Computed values

Formula & Space group & System & Theory & Result \\
\hline
ZnGa2Se4 & P-42m & at 600 K & r2SCAN meta-GGA & frequency ω at which the normalized cumulative κ_L reaches 50% 48 cm^-1; frequency ω at which the normalized cumulative κ_L reaches 90% 93 cm^-1 \\
CaAl₂SiO₆ & #5 & - & r2SCAN meta-GGA & largest linear electro-optic coefficient 0.49 pm/V; largest product of the cubed refractive index and the Pockels coefficient 2.51 pm/V; maximum n³r/ε with ε along the applied field 0.30 pm/V \\